Within PBEsol+D3(BJ), the point defect Ge_Zn× in Cu₂ZnGeTe₄ [I4̄] ((001)-oriented, in-plane biaxial strain of +0.8%, supercell size 40 atoms) (remark: doubtful: the moment doesn't fit the electron count, so bands are partly filled on this k-mesh) is found to have a net spin moment of the cell of 0.557 μB and a largest spin moment on one atom of 0.042 μB. Within DFT (PBEsol), the point defect V_N× (site 4 of 8) in Mg₃ZnSi₄N₈ [P1] (supercell size: 32 atoms) is found to have a net spin moment of the cell of 1 μB and a largest spin moment on one atom of 0.064 μB. A neutral N-on-Si antisite (site 4 of 4) in SnGeSi4N8 [Pm] (28-atom cell) was studied in r2SCAN meta-GGA, where its net spin moment of the cell equals 1 μB and its largest spin moment on one atom equals 0.396 μB. Within DFT (PBE), a neutral N vacancy in Si2N2O [Cmc21] (30-atom cell) is found to have a net spin moment of the cell of 1 μB and a largest spin moment on one atom of 0.422 μB. Within DFT (PBEsol), the point defect V_Zn× in zinc metasilicate [P1̄] (supercell size: 30 atoms) (remark: doubtful: the moment doesn't fit the electron count, so bands are partly filled on this k-mesh) is found to have a net spin moment of the cell of 1.169 μB and a largest spin moment on one atom of 0.151 μB. The point defect Te_Se in manganese selenide [R3̄m] (substituted fraction x = 1/14) was studied in DFT (PBEsol) (remark: doubtful), where its net spin moment of the cell equals 0.000 μB. Within r2SCAN meta-GGA, the point defect Al_Mn in cubic perovskite cesium manganese fluoride (substituted fraction x = 1/6) (remark: doubtful: the moment doesn't fit the electron count, so bands are partly filled on this k-mesh) is found to have a net spin moment of the cell of 4.281 μB and a largest spin moment on one atom of 4.588 μB. Within DFT (PBE), the point defect V_B× in AlBAs₂ [P4̄m2] (supercell size: 32 atoms) (remark: doubtful: the moment doesn't fit the electron count, so bands are partly filled on this k-mesh) is found to have a net spin moment of the cell of 0.774 μB and a largest spin moment on one atom of 0.043 μB.